Computed values

formula & symmetry & system & method & remark & result \\
\hline
interstitial H near the interface of Si3N4 on the polar faces of Al0.25Ga0.75N & - & 2.0 Å into the amorphous Si3N4 from interface 2, the N face, (000-1), of Al0.25Ga0.75N against Si3N4, bonded to 1 N at charge +1, bonded to 1 N at charge -1, Fermi level at the VBM of Al0.25Ga0.75N, against H2 molecules & HISS & one site in one model; the defect moves or rebonds away from this site; not checked against measurements & E_form(q = +1) -3.83 eV \\
amorphous Ru50Ta50 with one Ta atom replaced by Bi & - & sample mean, one value per site & PBEsol on r2SCAN geometries & the same calculation in r2SCAN missed its lab check; a learned potential made the glass; only 2 sites gave a value; sites were chosen for an easy hop of the host's atom & activation energy offset from tantalum self-diffusion by vacancy hopping (migration energy difference minus vacancy binding energy) -1.00 eV \\
amorphous oxide of In and Ga in the atomic ratio 2:1 & - & In atom (bonded to 5 O; to 6 O without the defect; 2.59 Å from the defect) at an O vacancy (charge 0; the missing O was bonded to 2 In and 1 Ga; nearest metals Ga at 1.6 Å, In at 2.0 Å, In at 2.6 Å, In at 3.1 Å and In at 3.4 Å) & r2SCAN meta-GGA & not checked against measurements; a learned potential made the glass; with the core hole its sign may differ & In 1s BE shift (initial state only) vs. mean In BE of the defect-free film 0.28 eV; initial-state ΔBE(In 1s) vs. the same atom without the defect 0.21 eV \\
substitutional Mo on the Ti site at the coherent C54 TiSi2(001)/O-terminated α-quartz SiO2(0001) interface & - & one solute atom in 0.59 nm², cells matched 1:1 at the surfaces, in-plane twist 0.1°, SiO2 strains -2.9% and -3.4%, abc setting ordered shortest to longest & r2SCAN meta-GGA & not checked against measurements; an idealized interface, with no sites tried inside the SiO2; the host has moments that may be an artifact; the conductor would break within itself first; the fracture surfaces are metastable; the bare oxygen-rich face may have a lower form & substitutional-solute segregation energy to the TiSi2 fracture surface from bulk TiSi2 (negative for favorable segregation) 0.00 eV \\
wurtzite gallium nitride & - & Li_Ga–Mn_Ga, q = +1, S = 1/2, approximate Cs symmetry & r2SCAN on HSE06 geometries & the ground state is unsure; may not be the lowest state of this charge; may be spin-contaminated & net spin magnetization summed over all Ga sites 0.13 electrons; net spin magnetization summed over all Li sites -0.01 electrons; net spin magnetization summed over all Mn sites 1.94 electrons; net spin magnetization summed over all N sites -1.05 electrons \\
gaseous Cu(thd)2 & - & name: bis(2,2,6,6-tetramethyl-3,5-heptanedionato)copper & ωB97M-V//ωB97X-D3(BJ) & - & Cu(3d) character of the attached electron's orbital at the anion's equilibrium geometry 75 %; O(2p) character of the attached electron's orbital at the anion's equilibrium geometry 17 %; C(2p) character of the attached electron's orbital at the anion's equilibrium geometry 5 %; r_rms of the extra electron's orbital in the relaxed anion 1.4 Å \\
HfSiO4 & I41/amd & Cd on Hf's site & DD-RSH-CAM & this charge state isn't settled & nearest-neighbour distance dNN of Cd (neighbour: O), charge -2 2.23 Å; magnitude of the Cd displacement from its lattice site for defect charge -2 0.00 Å \\
bare (0001) surface of α-Al2O3 & - & etch step SF6(g) → 3 F (each on 1 Al) + SF3 (near the surface, with no covalent bond to it), where the SF3 is held as a cation (SF6 breaking its S-F bond), surface area of 1.37 nm² per cell & r2SCAN+rVV10 & not checked against measurements; a spin crossing wasn't calculated; the saddle may be that of another motion & activation energy from the adsorbed state 0.96 eV; TS energy relative to separated reactants 0.50 eV; activation barrier in the reverse direction 3.12 eV; effective barrier, defined as the largest rise from any state to a later state 0.96 eV \\
the gas-phase dissociative ionization e⁻ + NbCl4(OiPr) → NbCl3(OiPr)⁺ + Cl + 2 e⁻ & - & - & B2GP-PLYP-D3(BJ)//ωB97X-D3(BJ) & not checked against measurements & reaction threshold energy from thermochemistry at 0 K 10.01 eV \\
rhombohedral lanthanum aluminate & R-3c & Mg_Al–H_i, charge 0, atom: O with 1 Al at 1.84 Å, 1 Mg at 2.00 Å and 4 La at 2.54 to 2.87 Å, 2.0 Å from the defect & r2SCAN meta-GGA & - & O Bader charge q (ground state) -1.52 e; shift in the QTAIM atomic charge of O from its value in the defect-free crystal 0.03 e \\
purple plague (AuAl2) & Fm-3m & vacancy-mediated Sc diffusion, occupying the Al lattice site, associated with a missing Al atom & r2SCAN meta-GGA & not checked against measurements; activation energies built on it missed their lab check & 3D migration barrier 1.09 eV; E_saddle,max (solute hops) − E_min (solute–vacancy pair) 0.51 eV \\
gaseous OsCp & - & name: (cyclopentadienyl)osmium & G0W0@ωB97X-D3(BJ)//ωB97X-D3(BJ) & not checked against measurements; a structure keeps a stray imaginary mode & vertical ionization energy from occupied level 7 (counted from the HOMO, degenerate levels as one) 14.9 eV; vertical ionization energy from occupied level 8 (counted from the HOMO, degenerate levels as one) 18.4 eV; vertical ionization energy from occupied level 9 (counted from the HOMO, degenerate levels as one) 18.8 eV; vertical ionization energy from occupied level 10 (counted from the HOMO, degenerate levels as one) 23.5 eV; vertical ionization energy from occupied level 11 (counted from the HOMO, degenerate levels as one) 27.9 eV \\
amorphous Ni50Zr50 with one Zr atom replaced by Mg & - & sample mean, one value per site & PBEsol on r2SCAN geometries & not checked against measurements; a learned potential made the glass; only 2 sites gave a value; sites were chosen for an easy hop of the host's atom & dopant–vacancy pair binding energy, adjacent Zr vacancy, positive if attractive 0.00 eV; energy barrier for hopping into an adjacent Zr vacancy 0.19 eV \\
Mg-doped Si (Fd-3m, 3.9×10²⁰ cm⁻³, 0.781 at.% substitutional Mg) & - & non-SOC calculation, ordered array of neutral impurities, host at its undoped r2SCAN lattice constants & LAK on r2SCAN geometries & not checked against measurements; its carriers are neither clearly free nor bound; the valence band edge is ill-defined & calculated centre of gravity of the minority-spin impurity band in the band gap above the top of the valence band 0.41 eV; calculated E_bottom(in-gap impurity band, minority spin) − E_VBM 0.31 eV; calculated top of the minority-spin in-gap impurity band relative to the VBM 0.52 eV; in-gap impurity band (IB) occupancy for minority spin 5 %; fraction of the minority-spin in-gap impurity band localized on Mg 6 %; contribution from the neighbours of Mg to the impurity band in the band gap (minority spin) 37 % \\
fourth transition state in the aqueous oxidation of the In-P bond of In(OH)2(H2O)-PH2 (a cluster model of InP) by H2O2 & - & 3 further explicit waters, etchant at 1 mol/L, multistep oxidation; at this point: 2 H transfers & ωB97M-V/SMD//B3LYP-D4 & - & Wiberg bond order between the central In and the leaving P 0.54; intrinsic atomic orbital partial charge on the central indium atom 1.40 e; intrinsic atomic orbital (IAO) charge of the departing phosphorus 0.76 e \\
one S atom on free-standing graphene with a four-atom hole (one C and its three neighbours) & - & - & HSE06-D3(BJ) on r2SCAN+rVV10 geometries & r2SCAN+rVV10 missed the one such barrier measured; bonds of the sheet break open; only between two bound sites, not for getting free; leaving the opening costs more; partly strain, at r2SCAN+rVV10's lattice constant & Ea for sheet penetration from the landing site 0.05 eV \\